InGaP2(100) [P-4m2] [zincblende (110)] on a bismuth scandate (010) [Cc] substrate
functional: r²SCAN+rVV10 with HSE06 band edges
valence band discontinuity ΔE_v (positive if higher in InGaP2): 1.67 eV
conduction band discontinuity ΔE_c (positive if higher in InGaP2): -0.14 eV

magnesium tungstate (110) [P2/c] on an InGaAs2(100) [P-4m2] [zincblende (110)] substrate
functional: r²SCAN+rVV10 with HSE06 band edges
valence band discontinuity ΔE_v (positive if higher in MgWO4): -3.48 eV
conduction band discontinuity ΔE_c (positive if higher in MgWO4): 0.77 eV

P42/nmc HfO2(101) on 6H SiC(0001)B
functional: r²SCAN+rVV10 with HSE06 band edges
valence band discontinuity ΔE_v (positive if higher in HfO2): -1.99 eV
conduction band discontinuity ΔE_c (positive if higher in HfO2): 1.40 eV

beryllium oxide (10-10) [P63mc] on a LaCuO2(01-12) [R-3m] substrate
functional: r²SCAN+rVV10 with HSE06 band edges
valence band discontinuity ΔE_v (positive if higher in BeO): -2.52 eV
conduction band discontinuity ΔE_c (positive if higher in BeO): 3.26 eV

manganese(II) oxide (100) [Fm-3m] on a boron phosphide (100) [F-43m] substrate
functional: r²SCAN+rVV10 with HSE06 band edges
valence band discontinuity ΔE_v (positive if higher in MnO): -1.51 eV
conduction band discontinuity ΔE_c (positive if higher in MnO): -0.45 eV

Bi2In4S9(100) [P21/m] on a silicon disulfide (010) [Ibam] substrate
functional: r²SCAN+rVV10 with HSE06 band edges
valence band discontinuity ΔE_v (positive if higher in Bi2In4S9): -0.23 eV
conduction band discontinuity ΔE_c (positive if higher in Bi2In4S9): -1.81 eV

tin selenide (010) [Cmcm] on a copper aluminum ditelluride (001) [I-42d] substrate
functional: r²SCAN+rVV10 with HSE06 band edges
valence band discontinuity ΔE_v (positive if higher in SnSe): 1.15 eV
conduction band discontinuity ΔE_c (positive if higher in SnSe): -0.47 eV

F-43m SiGe(110) on P-4m2 AlInP2(100) [zincblende (110)]
functional: r²SCAN+rVV10 with dielectric-dependent hybrid r²SCAN band edges
remark: not checked against measurements
valence band discontinuity ΔE_v (positive if higher in SiGe): 1.10 eV
conduction band discontinuity ΔE_c (positive if higher in SiGe): -0.26 eV

P4/nmm SnO(001) on Cc Ga2Se3(010)
functional: r²SCAN+rVV10 with HSE06 band edges
valence band discontinuity ΔE_v (positive if higher in SnO): 0.84 eV
conduction band discontinuity ΔE_c (positive if higher in SnO): -0.97 eV

gallium phosphide (110) [F-43m] on a SiGe(110) [F-43m] substrate
functional: hybrid DFT (HSE06)
remark: not checked against measurements
valence band discontinuity ΔE_v (positive if higher in GaP): -0.84 eV
conduction band discontinuity ΔE_c (positive if higher in GaP): 0.36 eV

F-43m GaAs(110) on I-43m Li3NbO4(110)
functional: r²SCAN+rVV10 with HSE06 band edges
valence band discontinuity ΔE_v (positive if higher in GaAs): 3.25 eV
conduction band discontinuity ΔE_c (positive if higher in GaAs): -0.93 eV

lithium chloride (100) [Fm-3m] on a barium titanate (100) [Amm2] substrate
functional: r²SCAN+rVV10 with HSE06 band edges
valence band discontinuity ΔE_v (positive if higher in LiCl): 0.18 eV
conduction band discontinuity ΔE_c (positive if higher in LiCl): 4.55 eV

F-43m CdTe(110) on P42/mnm CoF2(100)
functional: r²SCAN+rVV10 with HSE06 band edges
valence band discontinuity ΔE_v (positive if higher in CdTe): 1.95 eV
conduction band discontinuity ΔE_c (positive if higher in CdTe): -1.72 eV

Pbca HfO2(001) on F-43m BeS(110)
functional: r²SCAN+rVV10 with HSE06 band edges
valence band discontinuity ΔE_v (positive if higher in HfO2): -2.67 eV
conduction band discontinuity ΔE_c (positive if higher in HfO2): -0.74 eV

R-3 SbI3(0001) on R-3m GeSb2Te4(0001)
functional: r²SCAN+rVV10 with HSE06 band edges
valence band discontinuity ΔE_v (positive if higher in SbI3): -1.66 eV

C2221 Y3TaO7(100) on F-43m GaSb(110)
functional: r²SCAN+rVV10 with HSE06 band edges
valence band discontinuity ΔE_v (positive if higher in Y3TaO7): -3.45 eV
conduction band discontinuity ΔE_c (positive if higher in Y3TaO7): 1.00 eV

gallium arsenide (100) [F-43m] on an InGaP2(001) [P-4m2] [zincblende (100)] substrate, coincidence cell 4
functional: r²SCAN+rVV10 with HSE06 band edges
remark: not checked against measurements
valence band discontinuity ΔE_v (positive if higher in GaAs): 0.40 eV
conduction band discontinuity ΔE_c (positive if higher in GaAs): -0.08 eV
measured: the interface of Ga0.5In0.5P with GaAs: valence band offset = 262 meV, or 0.262 eV (GaAs's edge is the higher, film, lattice-matched, from band gap difference of 483 meV minus measured conduction band offset, infrared intersubband absorption); the interface of GaAs with In0.5Ga0.5P: conduction band offset = 0.12 eV (In0.5Ga0.5P's edge is the higher)

thallium fluoroberyllate (001) [Pnma] on a silicon nitride (10-10) [P31c] substrate
functional: r²SCAN+rVV10 with HSE06 band edges
valence band discontinuity ΔE_v (positive if higher in Tl2BeF4): -0.43 eV
conduction band discontinuity ΔE_c (positive if higher in Tl2BeF4): -1.51 eV

osmium diphosphide (101) [Pnnm] on a potassium fluoride (100) [Fm-3m] substrate
functional: r²SCAN+rVV10 with HSE06 band edges
valence band discontinuity ΔE_v (positive if higher in OsP2): 3.86 eV
conduction band discontinuity ΔE_c (positive if higher in OsP2): -3.16 eV

Ga2AsP(001) [P-4m2] [zincblende (100)] on a copper(I) chloride (100) [F-43m] substrate, coincidence cell 2
functional: r²SCAN+rVV10 with HSE06 band edges
remark: not checked against measurements
valence band discontinuity ΔE_v (positive if higher in Ga2AsP): 0.15 eV
conduction band discontinuity ΔE_c (positive if higher in Ga2AsP): -0.45 eV

Cmc21 Al4CO4(110) on R-3 ZnTiO3(0001)
functional: r²SCAN+rVV10 with HSE06 band edges
valence band discontinuity ΔE_v (positive if higher in Al4CO4): 0.92 eV
conduction band discontinuity ΔE_c (positive if higher in Al4CO4): 1.37 eV

F-43m AlAs(110) on I-42d CdSnP2(110)
functional: r²SCAN+rVV10 with dielectric-dependent hybrid r²SCAN band edges
remark: not checked against measurements
valence band discontinuity ΔE_v (positive if higher in AlAs): -0.36 eV
conduction band discontinuity ΔE_c (positive if higher in AlAs): 0.59 eV

rubidium calcium fluoride (100) [Pm-3m] on a SrTiN2(001) [P4/nmm] substrate
functional: r²SCAN+rVV10 with HSE06 band edges
valence band discontinuity ΔE_v (positive if higher in RbCaF3): -5.44 eV
conduction band discontinuity ΔE_c (positive if higher in RbCaF3): 1.36 eV

Ia-3 Lu2O3(100) on P63mc AlN(11-20)
functional: r²SCAN+rVV10 with HSE06 band edges
valence band discontinuity ΔE_v (positive if higher in Lu2O3): -0.37 eV
conduction band discontinuity ΔE_c (positive if higher in Lu2O3): -0.30 eV